Simulation summary

BaHg2Zn2 (I4/mmm) by r2SCAN meta-GGA -> density 8.82 g/cm³, energy above competing phases 74 meV/atom, cohesive energy 1.51 eV/atom, states at Fermi level 0.62 per eV per atom
sodium gallate (R-3m) by r2SCAN meta-GGA -> calculated band gap 4.04 eV
NbMo2O8 (Cm) by r²SCAN+U -> density 4.48 g/cm³, energy above competing phases 27 meV/atom
Y2MnCo3 (Pmna) by r2SCAN meta-GGA -> volume 16.2 Å³/atom